Computed values

At the DFT (r2SCAN) level, Cu<sub>4</sub>Si (No. 87) shows a mean linear thermal expansion coefficient at 300 K within the full quasi-harmonic approximation (r2SCAN) of 18.3 ppm/K and a percentage of the positive CTE contribution offset by negative-Grüneisen modes at 300 K (r2SCAN) of 0.00 %.
At the r2SCAN+rVV10 level, BiRuSe (No. 14) shows a mean linear thermal expansion coefficient at 300 K within the full quasi-harmonic approximation (r2SCAN) of 7.8 ppm/K and a percentage of the positive CTE contribution offset by negative-Grüneisen modes at 300 K (r2SCAN) of 0.00 %.
According to r2SCAN+rVV10, InSiS<sub>3</sub> (No. 162) has a mean linear thermal expansion coefficient at 300 K within the full quasi-harmonic approximation (r2SCAN) of 12.3 ppm/K, a percentage of the positive CTE contribution offset by negative-Grüneisen modes at 300 K (r2SCAN) of 0.00 %, a minimum principal CTE α<sub>min</sub> at 300 K (r2SCAN) of 8.3 ppm/K and a largest principal thermal expansion coefficient at 300 K calculated with r2SCAN of 16.9 ppm/K.
According to r2SCAN+rVV10, MgTi<sub>4</sub>N<sub>5</sub> (No. 71) has a mean linear thermal expansion coefficient at 300 K within the full quasi-harmonic approximation (r2SCAN) of 7.8 ppm/K and a percentage of the positive CTE contribution offset by negative-Grüneisen modes at 300 K (r2SCAN) of 0.00 %.
At the DFT (r2SCAN) level, Ag<sub>2</sub>ZnSiTe<sub>4</sub> (No. 82) shows a mean linear thermal expansion coefficient at 300 K within the full quasi-harmonic approximation (r2SCAN) of 9.8 ppm/K, a percentage of the positive CTE contribution offset by negative-Grüneisen modes at 300 K (r2SCAN) of 18 %, a minimum principal CTE α<sub>min</sub> at 300 K (r2SCAN) of -1.6 ppm/K and a largest principal thermal expansion coefficient at 300 K calculated with r2SCAN of 14.6 ppm/K.
At the DFT (r2SCAN) level, TiV<sub>2</sub>C<sub>2</sub> (No. 71) shows a mean linear thermal expansion coefficient at 300 K within the full quasi-harmonic approximation (r2SCAN) of 5.0 ppm/K and a percentage of the positive CTE contribution offset by negative-Grüneisen modes at 300 K (r2SCAN) of 0.00 %.
According to DFT (r2SCAN), La3In5O12 (Ia-3d) has a mean linear thermal expansion coefficient at 300 K within the full quasi-harmonic approximation (r2SCAN) of 7.9 ppm/K and a percentage of the positive CTE contribution offset by negative-Grüneisen modes at 300 K (r2SCAN) of 1 %.
According to DFT (r2SCAN), Ni<sub>3</sub>Cu (No. 221) has a mean linear thermal expansion coefficient at 300 K within the full quasi-harmonic approximation (r2SCAN) of 12.9 ppm/K and a percentage of the positive CTE contribution offset by negative-Grüneisen modes at 300 K (r2SCAN) of 0.00 %.
At the DFT (r2SCAN) level, Sr<sub>2</sub>MgAg<sub>2</sub> (No. 15) shows a mean linear thermal expansion coefficient at 300 K within the full quasi-harmonic approximation (r2SCAN) of 22.5 ppm/K and a percentage of the positive CTE contribution offset by negative-Grüneisen modes at 300 K (r2SCAN) of 0.00 %.